We ran AM05 on InCuTi (P63/mmc) and found that its density of states within about 0.2 eV of the Fermi level is 0.903 states/eV per atom.
We ran PBEsol on CuNiLaSi (P-6m2) (using the SrNiCuSi cell parameters) and found that its density of states within about 0.2 eV of the Fermi level is 0.732 states/eV per atom.
We ran MS2 on cubic zirconium carbide and found that its density of states within about 0.2 eV of the Fermi level is 0.140 states/eV per atom.
When MnCuGdGe2 (I-4m2) is calculated with r2SCAN, the density of states within about 0.2 eV of the Fermi level is 0.390 states/eV per atom, the spin polarisation near the Fermi level is -38.95 %, the shear modulus (Hill average) is 57.20 GPa, the Young's modulus (Hill average) is 143.5 GPa, the elastic constant C11 is 174.7 GPa and the elastic constant C12 is 43.91 GPa.
We ran vdW-DF-cx on Bi4YLa3 (Cmmm) (shear strain of +4.5% between the [100] and [001] directions) and found that its density of states within about 0.2 eV of the Fermi level is 0.146 states/eV per atom, its energy relative to the unstrained cell is 13.74 meV/atom and its shear stress is 2.879 GPa.
We ran PBEsol on Zr3Ta2 (Fmmm) (using the Ta2Nb3 cell parameters) and found that its density of states within about 0.2 eV of the Fermi level is 1.365 states/eV per atom.
We ran WC on Ga5RuSc (P4/mmm) and found that its density of states within about 0.2 eV of the Fermi level is 0.351 states/eV per atom.
When CoB (Pnma) (+1.6% biaxial strain in the (001) plane, other dimensions held) is calculated with HISS, the density of states within about 0.2 eV of the Fermi level is 0.058 states/eV per atom, the energy relative to the unstrained cell is 9.072 meV/atom and the mean in-plane stress, positive in tension is 11.88 GPa.
We ran revTPSS on SnSi7 (P3m1) (+3.6% (0001) biaxial strain, out-of-plane dimension fixed) and found that its density of states within about 0.2 eV of the Fermi level is 0.065 states/eV per atom.
When MgZr3 (Pmm2) is calculated with rev-vdW-DF2 (remark: doubtful: the average over energy may be far from the value at the Fermi level itself, and can even change the other way), the density of states within about 0.2 eV of the Fermi level is 1.140 states/eV per atom.
When Nb4Ta3 (I4/mmm) (biaxially strained by -0.8% in the (001) plane) is calculated with WC, the density of states within about 0.2 eV of the Fermi level is 1.501 states/eV per atom.
We ran HSE06 on Zn4Pt3Rh (P4/mmm) and found that its density of states within about 0.2 eV of the Fermi level is 0.135 states/eV per atom.
When Pt3Rh (Pmmm) is calculated with LDA, the density of states within about 0.2 eV of the Fermi level is 1.762 states/eV per atom.
When Ni2V3 (I4/mmm) ([001] axis strained uniaxially by -1%) is calculated with PBEsol, the density of states within about 0.2 eV of the Fermi level is 0.936 states/eV per atom, the energy relative to the unstrained cell is 1.225 meV/atom and the uniaxial stress, positive in tension is -3.126 GPa.
When AuLa (Cmcm) (using the LaNi cell parameters) is calculated with vdW-DF-cx, the density of states within about 0.2 eV of the Fermi level is 0.794 states/eV per atom and the mean Fermi velocity is 4.118 10⁵ m/s.
We ran WC on CuLaCa (Cmcm) and found that its density of states within about 0.2 eV of the Fermi level is 1.104 states/eV per atom.
We ran PBEsol on ZnRh2Ta (Pmmm) and found that its density of states within about 0.2 eV of the Fermi level is 0.495 states/eV per atom, its mean Fermi velocity is 5.066 10⁵ m/s, its shear modulus (Hill average) is 86.03 GPa, its Young's modulus (Hill average) is 229.2 GPa, its Drude plasma energy (mean over directions) is 5.375 eV and its resistivity times mean free path, ρλ (mean over directions) is 10.03 10⁻¹⁶ Ω m².
When WVP2 (P-3m1) is calculated with PBEsol, the density of states within about 0.2 eV of the Fermi level is 0.439 states/eV per atom, the mean Fermi velocity is 4.241 10⁵ m/s, the shear modulus (Hill average) is 158.3 GPa, the Young's modulus (Hill average) is 384.1 GPa, the elastic constant C11 is 343.7 GPa and the elastic constant C12 is 114.6 GPa.
When Lu5C (R-3m) is calculated with LDA, the density of states within about 0.2 eV of the Fermi level is 0.987 states/eV per atom.
When AlZrAu2 (P4/mmm) (using the Au2AgAl cell parameters) is calculated with HSE06 (remark: doubtful), the density of states within about 0.2 eV of the Fermi level is 0.526 states/eV per atom and the mean Fermi velocity is 6.347 10⁵ m/s.
We ran PBEsol on Zn3LaMg4 (P4/mmm) and found that its density of states within about 0.2 eV of the Fermi level is 0.689 states/eV per atom.
When CuMgCa (I4mm) is calculated with HSE06 (remark: doubtful), the density of states within about 0.2 eV of the Fermi level is 0.525 states/eV per atom.
When SnCuHf (P63mc) ([1-100] axis strained uniaxially by -2%) is calculated with LDA, the density of states within about 0.2 eV of the Fermi level is 0.407 states/eV per atom.
When W4VZr (F-43m) (using the ZrNbW4 cell parameters) is calculated with HISS, the density of states within about 0.2 eV of the Fermi level is 0.396 states/eV per atom.
When Al5Ir3 (P2/m) (using the Ag3Al5 cell parameters) is calculated with r2SCAN, the density of states within about 0.2 eV of the Fermi level is 0.411 states/eV per atom.
We ran optB86b-vdW on HfAlSe (P4/nmm) and found that its density of states within about 0.2 eV of the Fermi level is 0.434 states/eV per atom.
When SrPdAg (P-6m2) is calculated with rSCAN, the density of states within about 0.2 eV of the Fermi level is 0.305 states/eV per atom and the mean Fermi velocity is 8.737 10⁵ m/s.
We ran LDA on PdIrHfSc (F-43m) and found that its density of states within about 0.2 eV of the Fermi level is 0.701 states/eV per atom and its mean Fermi velocity is 4.550 10⁵ m/s.
We ran HSE06 on Hf2TiAl (P4/mmm) and found that its density of states within about 0.2 eV of the Fermi level is 0.631 states/eV per atom and its mean Fermi velocity is 3.453 10⁵ m/s.
We ran PBEsol on V4WZr (F-43m) and found that its density of states within about 0.2 eV of the Fermi level is 1.458 states/eV per atom, its shear modulus (Hill average) is 29.46 GPa, its Young's modulus (Hill average) is 84.22 GPa, its elastic constant C11 is 230.9 GPa, its elastic constant C12 is 182.0 GPa and its elastic constant C44 is 33.39 GPa.
When ZrRuPdGa (I-4m2) is calculated with r2SCAN, the density of states within about 0.2 eV of the Fermi level is 0.282 states/eV per atom, the mean Fermi velocity is 6.641 10⁵ m/s, the Drude plasma energy (mean over directions) is 4.650 eV, the Drude plasma energy (in the basal plane) is 1.700 eV, the Drude plasma energy (along c) is 7.688 eV and the resistivity times mean free path, ρλ (mean over directions) is 15.99 10⁻¹⁶ Ω m².
When Ba2AuIn3 (Cm) (at 2 GPa) is calculated with optB88-vdW, the density of states within about 0.2 eV of the Fermi level is 0.711 states/eV per atom.